Computed values

According to r2SCAN meta-GGA, AlB2N3 (Cc) has a lattice parameter a of 4.604 angstrom, a lattice constant b of 8.000 angstrom, a cell length c of 5.982 angstrom, a calculated density of 2.811 g/cm^3, a ⟨dNN⟩ of 1.514 angstrom and a conventional-cell β of 103.6 °.

At the PET-MAD-S 1.6 (machine-learned potential) level, InGa2Al3Sb6 (Cm) shows a formation enthalpy of -0.2 eV atom⁻¹.

According to MACE-MPA-0 (machine-learned potential), TiNbAl₂ (Pmmm) (using the TiWAl₂ cell parameters) (remark: without LO-TO splitting) has a maximum zone-center phonon frequency (no LO-TO splitting) of 360 1/cm.

At the PET-OMat-S (machine-learned potential) level, thortveitite-type In2Ge2O7 (C2/m) (-0.5% uniaxial strain along [001]) shows a total energy per atom referenced to zero strain of 0.140 meV per atom and an axial stress under uniaxial loading (tensile positive) of -0.646 GPa.

At the PBE+D3(BJ) level, NbSn₂S₃Se₃ (P3m1) (biaxial ε∥ = -3%, (0001) plane) shows an atomic volume of 21 Å³ per atom.

According to MS2, CoCu3 (Cmmm) has a calculated VBM–CBM gap of 0.0 eV.

According to PBE+rVV10L, a 2D form of ZrHf₃S₈ has a calculated minimum direct band gap of 1.232 eV.

According to DFT-LDA, zinc tin nitride (Pm) has a relative energy E_rel (reference: Pna21 ordering) of 54.78 meV per atom.

According to DFT (PBE), Co₃Pt₃Al₂ (Fmmm) (ferromagnetic) has a net magnetic moment μ of 0.6 μB/atom.

According to vdW-DF, FeMnSSe (R3m) (biaxial ε∥ = -2.4%, (101̄0) plane) has a net magnetic moment μ of 1.2 μB/atom.

According to PET-OMat-S+D3(BJ) (machine-learned potential), SnO (Pmn21) (+1% uniaxial strain along [001], other dimensions held) has a lowest optical phonon frequency at Γ (imaginary shown as negative) of 97.29 1/cm.

At the DFT (PBE) level, a 2D form of BiSbSeTe₂ shows an ionization potential (IP) of 5.1 eV.